Simulation summary

The recoil ejection of H from the surface of Si(100)-(2×1), with one H on each dimer atom, then modified (added HF: 0.8 per nm²) (kick along the outward normal to the H atom, which has 1 H-Si bond to the surface and lies 0.01 Å below the highest atom, 1.18 nm² cell at 0 K, one trajectory after a recoil of 3.705 eV) was studied in r2SCAN molecular dynamics, where its magnetisation integrated within the H's atomic spheres at t = 2.13 fs equals 0.00 Bohr magnetons, its magnetisation integrated within the H's atomic spheres at t = 4.93 fs equals 0.00 Bohr magnetons, its magnetisation integrated within the H's atomic spheres at t = 9.13 fs equals 0.32 Bohr magnetons and its magnetisation integrated within the H's atomic spheres at t = 15.16 fs equals 0.36 Bohr magnetons.